First-principles data

Within harmonic transition-state theory on r2SCAN+rVV10//rev-vdW-DF2, cyclo[C(CHCH)CCCHCH](ads) + O(ads) → cyclo[C(CHC)CCCHCH](ads) + OH(ads) on Ru(10-15) (remark: the same calculation in rev-vdW-DF2 missed its lab check on barriers) is found to have a 200 °C forward rate constant per site at unit coverages, log10(k/s⁻¹) of -2.2, a 300 °C forward rate constant per site at unit coverages, log10(k/s⁻¹) of 0.5, a 400 °C forward rate constant per site at unit coverages, log10(k/s⁻¹) of 2.4 and a 300 °C reverse rate constant per site at unit coverages, log10(k/s⁻¹) of 1.9.
gaseous RhI (name: rhodium monoiodide) was studied in ωB97M-V//ωB97X-D3(BJ) (remark: not checked against measurements; probably a little low, as the bonds to iodine come out too short), where its VEA equals 1.67 eV and its vertical detachment energy (VDE) of the anion equals 1.67 eV.
The reaction [C2H5O]* + Hf(NMe2)4 → NMe2* + [C2H5O]Hf(NMe2)3 (Hf(NMe2)4 = tetrakis(dimethylamido)hafnium) at a full inhibitor layer of ethanol (bound by EtOH + OH* → C2H5O* + H2O; 4.1 per nm²), less one molecule per cell, on amorphous TiO2 with 4.1 OH per nm² (1.46 nm² cell, gas at 10 Pa) was studied in transition-state theory on HSE06-D3(BJ)//r2SCAN+rVV10 (remark: not checked against measurements; in the adsorbed product the ligand only bridges to the surface; one patch of a glass that a learned potential made; with estimated vibrations), where its Arrhenius activation energy for desorption of the gaseous product at 250 °C equals 1.53 eV and its decadic logarithm of the rate constant for release of the gaseous product from the surface in s⁻¹ at 250 °C equals 7.4.
the Σ21 (541)[-111] symmetric tilt grain boundary in diamond-cubic Si was studied in hybrid DFT (HSE06) (remark: not checked against measurements; may depend on the cell's size), where its grain-boundary energy, γ_GB equals 0.575 J/m^2.